NbNiPt (space group Pma2) by r2SCAN -> ρ 13.07 g cm⁻³, mean nearest-neighbor separation 2.527 Å, a-axis length 5.074 Å, unit cell dimension b 7.010 Å, lattice constant c 4.954 Å, avg. NN distance at the Pt site (6 neighbors) 2.557 Å
Ba6SnO8 (space group Fm-3m) by B1WC -> computed Eg 2.94 eV
ordered Cs₂.₅K₀.₅P (space group P6̄m2) by BEEF-vdW -> electronic density of states near the Fermi level (within about 0.2 eV) 0.394 states/eV per atom
La₄OTl₂ (space group I4/mmm) by MACE-MPA-0 (machine-learned potential) (remark: without LO-TO splitting) -> highest Γ-point phonon frequency 245 cm^-1